Calculations on an In atom (bonded to 5 O; 3.49 Å from the defect) at interstitial H (charge -1; as a hydroxyl; nearest metals Zn at 2.6 Å, Zn at 2.7 Å, In at 2.7 Å, Ga at 3.1 Å and Ga at 3.3 Å) in glassy InGaZnO4 with DFT-r2SCAN (remark: not checked against measurements; a learned potential made the glass; metals trap two of the electrons, and in HSE06 such forms are almost never as stable as charge +1; includes a lasting rearrangement of the glass; without the cell's charged background, about 0.2 eV higher per unit of positive charge; with the core hole its sign may differ) yield an initial-state In 1s core-level binding energy shift relative to the In average in the defect-free film of 0.17 eV and an In 1s binding energy shift without final-state effects, relative to the same atom in the absence of the defect of 0.10 eV.

With DFT-r2SCAN, we obtain for an In atom (bonded to 5 O; 3.73 Å from the defect) at interstitial H (charge -1; as H on metal; nearest metals Zn at 1.6 Å, In at 1.8 Å, In at 3.0 Å, Ga at 3.2 Å and In at 3.2 Å) in amorphous In-Ga-Zn oxide (In:Ga:Zn = 4:1:1) (remark: not checked against measurements; a learned potential made the glass; usually not the lowest form at this charge; without the cell's charged background, about 0.2 eV higher per unit of positive charge; with the core hole its sign may differ) an initial-state In 1s core-level binding energy shift relative to the In average in the defect-free film of 0.12 eV and an In 1s binding energy shift without final-state effects, relative to the same atom in the absence of the defect of 0.04 eV.